HSE06@PBE gives thallium monochloride in Fm-3m a computed VBM–CBM gap of 3.06 eV. When TlCl (CsCl structure, Pm-3m) is measured, the band gap is 3.25 eV (4.2 K, indirect, X6+ to R6-). r2SCAN predicts that B2 CdAg has a K0 of 88 GPa. r2SCAN gives MoHfSi in P3m1 an elastic constant C13 of 128.7 GPa, an elastic constant C33 of 247.5 GPa, an elastic constant C44 of 77.63 GPa, a νH of 0.372, a speed of sound (longitudinal, polycrystalline) of 4.689 km s⁻¹ and a transverse sound velocity vt of the polycrystalline aggregate of 2.120 km s⁻¹. r2SCAN predicts that B2 CuSc has an E_f of -0.29 eV per atom. PBEsol on HSE06 bands+SOC predicts that InSc2N3 in I4/mmm (-2.4% uniaxial strain along [001]) (remark: doubtful) has a Tr(μh)/3 at T = 300 K of 149.0 cm2/V·s and a mean hole mobility transverse to the applied stress at 300 K of 215.5 cm2/V·s. PBEsol gives Sc2SeN in P4/mmm a θD from elastic constants of 560.8 K. PW91 gives scandium monoselenide in P6_3/mmc a θD from elastic constants of 377.8 K. LDA predicts that Mg2SrSb2 in P-3m1 has a harmonic mean of the directional hole effective masses of 0.227 m0.